- alpha-hexacelsian (barium aluminosilicate), (0001) face, different surface termination: DFT-r2SCAN (remark: may be polar) E_surf 2.13 J/m2
- Ti2CoAl3 [P4/mmm], (110) face: DFT-r2SCAN E_surf 1.87 J/m2
- K2Ag(HF2)I2 [C2221], (171) face: r2SCAN+rVV10 E_surf 0.31 J/m2
- SmPt3Ge [P4/nmm], (101) face: DFT-r2SCAN E_surf 1.32 J/m2
- barium titanate [C2221], (001) face: DFT-r2SCAN E_surf 0.90 J/m2
- Ca2AgTaO6 [P21/m], (010) face: DFT-r2SCAN E_surf 1.17 J/m2
- lithium iron(III) oxide [P63mc], (10-10) face: DFT-r2SCAN E_surf 1.13 J/m2
- Cu2ZnGeO4 [P2/c], (12-3) surface: DFT-r2SCAN E_surf 1.05 J/m2
- FeRh2Zn [Fm-3m], (110) face: DFT-r2SCAN E_surf 2.11 J/m2
- Ta2NbW4Re2 [I4/mmm], (114) face: DFT-r2SCAN E_surf 3.66 J/m2
- magnesium ferrite [P2/c], (001) face: DFT-r2SCAN (remark: may be polar) E_surf 1.49 J/m2
- TiNb2Co2NiSi3 [P21/c], (111) surface, no spin: DFT-r2SCAN E_surf 2.75 J/m2
- La12AuTa3O28 [P2/m], (001) face: DFT-r2SCAN (remark: may be polar) E_surf 1.20 J/m2
- LiTi2SiO2 [P63/mmc], (0001) face: DFT-r2SCAN E_surf 1.12 J/m2
- Te15SeO48 [R-3], (01-12) face: DFT-r2SCAN (remark: may be polar) E_surf 1.42 J/m2
- CdHf2Zr2N3 [P63/mmc], (10-12) surface: DFT-r2SCAN E_surf 1.86 J/m2
- BiIn2O3F3 [P21/c], (011) surface: r2SCAN+rVV10 E_surf 0.79 J/m2
- Ta4WGe3 [I4/mcm], (111) face: DFT-r2SCAN E_surf 2.20 J/m2
- NaTiO(OH)3 [R-3], (0001) face: DFT-r2SCAN E_surf 0.39 J/m2
- AgInSnSe2S2 [Imma], (001) face: r2SCAN+rVV10 (remark: may be polar) E_surf 0.60 J/m2
- PbIn15Se8S16 [Pm], (010) face: DFT-r2SCAN (remark: perhaps lowered by a distortion) E_surf 0.42 J/m2
- CsCl-type HfOs, (210) face: DFT-r2SCAN E_surf 3.10 J/m2
- Co2Ge3 [C2/c], (11-1) face: DFT-r2SCAN E_surf 1.07 J/m2
- CaAlSiBO6 [C2], (111) face: DFT-r2SCAN E_surf 1.14 J/m2
- La2BC [C2/m], (100) face: DFT-PBEsol E_surf 0.48 J/m2
- CaNdSc4O8 [P21/c], (011) face: DFT-r2SCAN E_surf 1.36 J/m2
- CuInTe2 [P41212], (001) surface: r2SCAN+rVV10 E_surf 0.43 J/m2
- Rh2SnAs [P21/c], (210) face: r2SCAN+rVV10 E_surf 1.55 J/m2
- TlIn18Sb5S36 [Pm], (100) face: DFT-r2SCAN (remark: may be polar) E_surf 0.24 J/m2
- Cs4Mg3GeI12 [R-3m], (10-11) face: r2SCAN+rVV10 E_surf 0.19 J/m2
- Sr3Ru5O15(O2) [P-1], (001) surface: DFT-r2SCAN E_surf 0.34 J/m2
- RbScAl4CTeSe5 [Cm], (100) face: r2SCAN+rVV10 (remark: may be polar) E_surf 0.72 J/m2